DFT results

[harmonic transition-state theory on rev-vdW-DF2] SiCl(CH₃)₃* → Si(CH₃)₃* + Cl* on Mo(110) (remark: this method missed its lab check on barriers): log10 of the rate constant of the forward reaction in s⁻¹ at 200 °C = 8.4, log10 of the rate constant of the forward reaction in s⁻¹ at 300 °C = 9.0, log10 of the rate constant of the forward reaction in s⁻¹ at 400 °C = 9.5, log10 of the reverse rate coefficient in s⁻¹ per surface site at 300 °C, for unit coverages of the reacting species = -3.9, reactive sticking coefficient at 300 °C (log10) = -1.3
[harmonic transition-state theory on r²SCAN+rVV10//rev-vdW-DF2] conversion of adsorbed HCOOH and adsorbed oxygen into adsorbed HCOO and adsorbed OH on Ru(101̄1) (remark: the same calculation in rev-vdW-DF2 missed its lab check on barriers): log₁₀(k1/s⁻¹), forward step, per site with θ = 1 for each adsorbed reactant, T = 200 °C = 12.6, log₁₀(k1/s⁻¹), forward step, per site with θ = 1 for each adsorbed reactant, T = 300 °C = 12.9, log₁₀(k1/s⁻¹), forward step, per site with θ = 1 for each adsorbed reactant, T = 400 °C = 13.0, log10 of the reverse rate coefficient in s⁻¹ per surface site at 300 °C, for unit coverages of the reacting species = 7.7